We ran PBEsol on tellurium on the selenium site (Te_Se) in cubic Na₃PSe₄ (1 in 16) and found that its substitution energy is 0.61 eV.
When hafnium on the ruthenium site (Hf_Ru) in Ru₂B₃ (P6₃/mmc, no. 194) (1 in 16) is calculated with r2SCAN+rVV10, the substitution energy is 0.95 eV.
When zinc on the silicon site (Zn_Si) (5-fold site) in Ba₂Au₄AgSi₃ (C222, no. 21) (1 in 9) is calculated with PET-OMAD-S (machine-learned potential), the substitution energy is -0.03 eV.
When lutetium on the molybdenum site (Lu_Mo) (site 1 of 2) in β′-MoO₃ (P2₁/c, no. 14) (1 in 8) is calculated with LDA (remark: doubtful: it includes the strain energy of another functional's geometry), the substitution energy is 3.30 eV.
When Se substituting for As (site 5 of 5) in In8PAs7 (Pmm2) (1 in 14) is calculated with PET-OMat-S (machine-learned potential), the substitution energy is -0.57 eV.
We ran optB86b-vdW on As substituting for Te in Pd2MnTe4 (I41/amd) (1 in 16) (remark: doubtful: it includes the strain energy of another functional's geometry) and found that its substitution energy is 0.38 eV.
When iridium on the cobalt site (Ir_Co) in L21 MnCo₂Al (1 in 16) is calculated with BEEF-vdW, the substitution energy is -0.49 eV.
We ran vdW-DF2 on indium on the tin site (In_Sn) in Na₂ZnSn₂S₆ (Fdd2, no. 43) (1 in 8) (remark: doubtful: it includes the strain energy of another functional's geometry) and found that its substitution energy is 0.66 eV.
When chromium on the hafnium site (Cr_Hf) in Hf₂Ge (I4/mcm, no. 140) (1 in 16) is calculated with PBEsol, the substitution energy is 1.99 eV.
When thallium on the tin site (Tl_Sn) (site 1 of 5) in Sn₅Ge₂Si₅ (P1, no. 1) (1 in 10) is calculated with TM (remark: doubtful: it includes the strain energy of another functional's geometry), the substitution energy is 1.02 eV.
We ran PBEsol on tungsten on the titanium site (W_Ti) in TiNb₂Ga₄ (I4/mmm, no. 139) (1 in 4) and found that its substitution energy is 2.51 eV.
We ran r2SCAN on rhodium on the germanium site (Rh_Ge) in LiNbO3-type ZnGeO₃ (1 in 8) and found that its substitution energy is 3.23 eV.
We ran HSE06 on lead on the iron site (Pb_Fe) in FeVO₄ (Pnc2, no. 30) (1 in 4) (remark: not the ground state; doubtful: it includes the strain energy of another functional's geometry) and found that its substitution energy is 2.99 eV.
When silver on the magnesium site (Ag_Mg) in MgHfAl₂ (P4/mmm, no. 123) (1 in 8) is calculated with HSE06 (remark: doubtful), the substitution energy is -0.23 eV.
When P substituting for Te (site 1 of 2) in SrSn2Te3 (C2/m) (1 in 15) is calculated with optB86b-vdW (remark: doubtful: it includes the strain energy of another functional's geometry), the substitution energy is 1.33 eV.
We ran MACE-MPA-0 (machine-learned potential) on lead on the tin site (Pb_Sn) in MgAg₂Sn (P4/mmm, no. 123) (1 in 8) and found that its substitution energy is 0.34 eV.
We ran PBEsol on Fe substituting for Ni in Pd2Ni2GeSi (P4mm) (1 in 8) and found that its substitution energy is 0.74 eV.
We ran PBEsol on gold on the platinum site (Au_Pt) (site 1 of 2) in D0c Pt₃Al (1 in 24) and found that its substitution energy is 0.52 eV.
We ran mBEEF on Bi substituting for Te (site 3 of 5) in Ge7S2Te5 (Cm) (1 in 15) (remark: doubtful: it includes the strain energy of another functional's geometry) and found that its substitution energy is 1.10 eV.
We ran PBEsol on titanium on the copper site (Ti_Cu) in beta-CuCNS (P6₃mc, no. 186) (1 in 8) and found that its substitution energy is 0.89 eV.
We ran BEEF-vdW on mercury on the aluminum site (Hg_Al) (next to 6 Al, 2 Cu, 2 Ti and 2 W) in Ti₂WCuAl₈ (Amm2, no. 38) (1 in 24) (remark: doubtful: it includes the strain energy of another functional's geometry) and found that its substitution energy is 1.45 eV.
When fluorine on the oxygen site (F_O) (site 6 of 12) in gamma-CuMoO₄ (1 in 24) is calculated with SOGGA (remark: doubtful: it includes the strain energy of another functional's geometry), the substitution energy is -1.08 eV.
We ran PET-OMat-S (machine-learned potential) on Cd substituting for Mn in MnCo2Ge (Fm-3m) (1 in 8) and found that its substitution energy is 2.06 eV.
When zinc on the indium site (Zn_In) in chalcopyrite AgInTe₂ (1 in 8) is calculated with PET-OMat-S (machine-learned potential), the substitution energy is 0.20 eV.